crystal  symmetry  functional  remark  ΔH_mix relative to HfTiTa2Ge2 (I4mm) and HfVTa2Ge2 (I4mm) [meV per atom]
Hf2TiVTa4Ge4  Amm2, #38  PET-MAD-S 1.6 (machine-learned potential)  doubtful: the cell and its end members may not have kept one structure  -1.573